{"compound": "hexagonal AgCsSe", "space_group": "P6_3/mmc", "method": "HSE06+D3", "magnetization M [μB per atom]": 0.0}
{"compound": "LaLu5Pd4", "space_group": "P4/mmm", "method": "r2SCAN", "magnetization M [μB per atom]": 0.0}
{"compound": "trigonal CaN4Ta2Zr", "space_group": "P-3m1", "method": "PBEsol", "magnetization M [μB per atom]": 0.0}
{"compound": "tetragonal cesium chromium trichloride", "space_group": "I4/mcm", "method": "HSE06+D3", "magnetization M [μB per atom]": 0.0}
{"compound": "tetragonal Ge2InSm2", "space_group": "P4/mbm", "method": "r2SCAN", "remark": "4f moments left out", "magnetization M [μB per atom]": 0.0}
{"compound": "cubic Mo3O8Zn2", "space_group": "P2_13", "method": "r2SCAN", "magnetization M [μB per atom]": 0.0}
{"compound": "L12 YPt3", "space_group": "Pm-3m", "method": "r2SCAN+rVV10", "magnetization M [μB per atom]": 0.0}
{"compound": "tetragonal N2RuTh2", "space_group": "I4/mmm", "method": "PBEsol", "magnetization M [μB per atom]": 0.0}
{"compound": "monoclinic O7Ta2Th", "space_group": "C2/m", "method": "r2SCAN", "magnetization M [μB per atom]": 0.0}
{"compound": "trigonal Ir2P2Y", "space_group": "P-3m1", "method": "r2SCAN", "magnetization M [μB per atom]": 0.0}
{"compound": "orthorhombic As2Ca2Cd", "space_group": "Cmc2_1", "method": "HSE06", "magnetization M [μB per atom]": 0.0}
{"compound": "perovskite KZnF3", "space_group": "Pm-3m", "method": "r2SCAN+rVV10", "magnetization M [μB per atom]": 0.0}